* MnP-type NiGe(100) surface, thickness t = 10.6 Å: DFT (LDA) WF 4.62 eV
* CeBaO$_{2}$F$_{2}$ [R3m, No. 160]: DFT-PBE lattice constant a 4.097 angstrom, c-axis length 20.81 angstrom, D$_{calc}$ 5.722 g/cm^3, mean nearest-neighbour distance 2.353 angstrom, shortest interatomic distance 2.063 angstrom
* RhZr$_{2}$ [I4/mcm, No. 140], neutral Rh vacancy defect, supercell of 24 atoms: DFT-r2SCAN average displacement of first-nearest-neighbor atoms away from the defect site -0.015 angstrom, maximum displacement of a host atom from its unrelaxed position 0.032 angstrom
* NbYSe$_{4}$ [P2/m, No. 10]: DFT (LDA) density of states within about 0.4 eV of the Fermi energy 0.263 states/eV per atom